DFT results

| Crystal | Space group | System | Method | Remark | Surface energy per unit area [J/m^2] |
|---|---|---|---|---|---|
| BaCuGa$_3$ | I4mm | (100)-oriented surface, 6.6 Å slab | PET-OMat-S (machine-learned potential) | - | 0.63 |
| In2Al3P3Sb2 | R3m | (11-20) surface, 6.2 Å film | PET-OMAD-S (machine-learned potential) | - | 0.62 |
| Sc6MnAs2 | P-62m | (10-10) surface, 6.2 Å film | GGA-PBEsol | - | 1.23 |
| Sc$_3$Pd$_7$ | C2/m | (100)-oriented surface, 14.1 Å slab | MACE-MPA-0 (machine-learned potential) | - | 1.33 |
| Mn$_4$GaAl$_5$ | C2/m | (100)-oriented surface, 5.9 Å slab | HSE | doubtful: it includes the strain energy of another functional's geometry | 1.33 |
| VW$_8$Mo$_4$ | R$\bar{3}$m | (10$\bar{1}$1)-oriented surface, 11.4 Å slab | PET-OMat-S (machine-learned potential) | - | 3.46 |
| Hf$_4$IrAu | P4/mmm | (110)-oriented surface, 6.8 Å slab | LDA | doubtful: it includes the strain energy of another functional's geometry | 2.36 |
| Ta$_2$WMn | P4/mmm | (110)-oriented surface, 8.8 Å slab | GGA-PBEsol | - | 3.12 |
| NaICl$_2$ | P6$_3$/mmc | (10$\bar{1}$0)-oriented surface, 11.4 Å slab | GGA-PBEsol | - | 0.08 |
| ZrTi$_2$C$_3$ | I4/mmm | (110)-oriented surface, 8.9 Å slab | r²SCAN | - | 1.61 |
| LuTlS$_2$ | R$\bar{3}$m | (11$\bar{2}$0)-oriented surface, 5.8 Å slab | HSE | - | 0.78 |
| CsRhSe$_2$ | P$\bar{3}$m1 | (11$\bar{2}$0)-oriented surface, 5.8 Å slab | vdW-DF2 | - | 0.43 |
| PtTl2Cl5Br | I4mm | (100) face, 13.8 Å thick film | GGA-PBEsol | - | 0.09 |
| Y$_2$TeS | P6$_3$/mmc | (11$\bar{2}$0)-oriented surface, 4.0 Å slab | vdW-DF2 | doubtful: it includes the strain energy of another functional's geometry | 0.71 |
| Mg$_3$Ga$_2$Al | Ibam | (010)-oriented surface, 14.2 Å slab | PET-OMat-S (machine-learned potential) | - | 0.56 |
| MgCu2In | Fm-3m | (110) surface, 11.1 Å film | MS-PBEl | doubtful: it includes the strain energy of another functional's geometry | 0.92 |
| ZrS | P4/nmm | (100) surface, 12.5 Å film | r²SCAN | - | 1.26 |
| LaAg2Zn2 | I4/mmm | (100) surface, 8.5 Å film | MACE-MPA-0 (machine-learned potential) | - | 0.79 |
| RbNaCdO$_2$ | C2/c | (001)-oriented surface, 9.6 Å slab | BEEF-vdW | doubtful: it includes the strain energy of another functional's geometry | 0.44 |
| YTaAl | P4/nmm | (100)-oriented surface, 8.1 Å slab | HSE | doubtful: it includes the strain energy of another functional's geometry | 1.73 |
| Rb2AgVSe4 | Fddd | (100) surface, 7.4 Å film | vdW-DF2 | doubtful: it includes the strain energy of another functional's geometry | 0.67 |
| TaMn$_2$B$_4$ | Immm | (010)-oriented surface, 6.2 Å slab | MACE-MPA-0 (machine-learned potential) | - | 3.07 |
| LaScRhSi$_2$ | I$\bar{4}$m2 | (100)-oriented surface, 4.2 Å slab | MACE-MPA-0 (machine-learned potential) | - | 1.13 |
| ZrAl$_2$Si | I4/mmm | (100)-oriented surface, 5.7 Å slab | GGA-PBEsol | - | 1.84 |